crystal & symmetry & system & functional & quadrupole coupling eQVzz/h of ¹¹⁵In [MHz] & net spin on the atom (in its Voronoi cell) [electrons] \\
\hline
bixbyite indium oxide & No. 206 & Ru replacing In (Ru_In), charge +1, spin 1, on the In site with 6 O at a mean 2.18 Å, about Ci symmetry, nucleus: In with 6 O at 2.11 to 2.22 Å, 3.83 Å from the atom with the most spin, mean of 2 alike & r2SCAN on HSE06 geometries & -134 & 0.003 \\